RbMoBr3Cl3 (space group Cm)
functional: r2SCAN+U+rVV10
remark: the magnetic order is undecided
largest atomic moment: 0.86 μB
magnetisation: 0.05 T
lead of parallel spins over the best other order: 0.0 meV per magnetic atom